AsSeI (space group C2) was studied in r²SCAN+rVV10, where its theoretical band gap equals 1.66 eV.
rhombohedral perovskite PrAlO3 was studied in HSE06 hybrid DFT (remark: 4f levels left out), where its theoretical band gap equals 5.59 eV.